{"formula": "Ge1 Te2 Y3", "sg": "C2/m", "xc": "r2SCAN+rVV10", "centroid of the occupied Te 5s PDOS (E_F = 0) [eV]": -12.55, "occupation n_5p per Te atom": 4.6, "centroid of the occupied Te 5p PDOS (E_F = 0) [eV]": -4.21}
{"formula": "Ho1 Pu1 Rb2 Te4", "sg": "P2/m", "xc": "r2SCAN+rVV10 shifted to the HSE06 gap", "refractive index extrapolated to infinite wavelength": 2.39, "electronic contribution to the dielectric constant": 5.70, "refractive index at 589 nm": 2.64, "long-wavelength Δn": 0.184, "Δn(589 nm)": 0.352, "E_onset (direct absorption, α = 1/μm) [eV]": 2.18}
{"formula": "Cu1 Fe2 Ni1", "sg": "Pmmm", "xc": "r2SCAN meta-GGA", "Fe 3d partial density of states at the Fermi level per eV per Fe atom": 0.49, "Ni 3d partial density of states at the Fermi level per eV per Ni atom": 0.37, "Cu 3d partial density of states at the Fermi level per eV per Cu atom": 0.14}
{"formula": "La1 Rh1 Se1", "sg": "P3m1", "xc": "HSE06 hybrid DFT", "theoretical energy band gap [eV]": 0.00}
{"formula": "C3H4KN3O4", "sg": "C2/m", "xc": "HSE06 hybrid DFT", "theoretical energy band gap [eV]": 5.97}
{"formula": "Fe1 Li4 N2", "sg": "P-1", "xc": "r2SCAN meta-GGA", "bulk modulus B [GPa]": 50}
{"formula": "Cd1 Cs2 F6 Pd1", "sg": "I4/mmm", "xc": "r2SCAN meta-GGA", "volume [A^3/atom]": 18.6}
{"formula": "Na2 O6 Sn1 Te1", "sg": "P-31c", "xc": "r2SCAN meta-GGA", "bulk modulus divided by modulus of rigidity": 3.36, "longitudinal sound velocity [km/s]": 4.53, "transverse sound velocity [km/s]": 2.09, "Debye sound velocity v_D [km/s]": 2.36, "Debye temperature (Θ_D) [K]": 297, "minimal lattice thermal conductivity (k_min) [W m-1 K-1]": 0.87}